[hybrid DFT (HSE06)] O vacancy with an extra NH near the interface between amorphous InGaZnO4 and its amorphous SiO2 overlayer (structural model 2), 1.3 Å into the a-InGaZnO4 from interface 2 (remark: one site in one model; the passivant doesn't stay bonded at the defect; the defect moves or rebonds away from this site; this method missed its lab check): A_iso(14N) of the atom with the highest spin population, q = +5 = 43.0 MHz